First-principles data

When a surface Ga atom (bonded to 5 O; 1.7 Å below the adsorbate-free surface's top heavy atom) beside the adsorbed product of the step TiCl4 → TiCl3* + Cl* on clean β-Ga2O3(010) surface (coverage 0.73 per nm²) is calculated with PBEsol ΔSCF on r2SCAN+rVV10 geometries (remark: its lab check passed, but had no case like this; the surface is metastable, as it has a lower form; the product may have lower forms), the core-level Ga 2p3/2 binding-energy shift (relative to the substrate's own line) is 0.72 eV.
We ran HSE06 ΔSCF on r2SCAN+rVV10 geometries on a surface Ga atom (bonded to 3 N, and to Cl of the adsorbate; 0.1 Å below the adsorbate-free surface's top heavy atom; Ga-N 1.82 to 1.94 Å, Ga-adsorbate Cl 2.31 Å; one of 2 alike) beside intact adsorbed Si2Cl6 on bare GaN(10-10) surface (coverage 1.01 per nm²) (remark: its lab check passed, but had no case like this; partly dissociated, with a bond stretched by over 18%; at best metastable, as a reacted form is lower) and found that its core-level Ga 2p3/2 binding-energy shift (relative to the substrate's own line) is 0.28 eV.
We ran PBEsol ΔSCF on r2SCAN+rVV10 geometries on a Ga atom (in C2H6Ga; bonded to 2 C, and to 2 O of the surface) of the adsorbed product of the step O-H* + GaMe3 → O-GaMe2* + CH4 on hydroxylated wurtzite ZnO(10-10), with 3.0 terminal OH, 3.0 bridging OH and 3.0 H2O per nm² (coverage 0.75 per nm²) (remark: not checked against measurements; the product may have lower forms) and found that its core-level Ga 2p3/2 binding-energy shift (relative to Ga bonded to 3 C in gaseous GaMe3) is -1.51 eV.
When a surface Ga atom (bonded to 3 As, and to O of the adsorbate; 0.4 Å below the adsorbate-free surface's top heavy atom; one of 2 alike) beside intact adsorbed O3 on bare GaAs(110) (coverage 0.74 per nm²) is calculated with HSE06 ΔSCF on r2SCAN+rVV10 geometries (remark: its lab check passed, but had no case like this; at best metastable, as a reacted form is lower; a bond of the surface opens), the core-level Ga 2p3/2 binding-energy shift (relative to the substrate's own line) is 0.30 eV.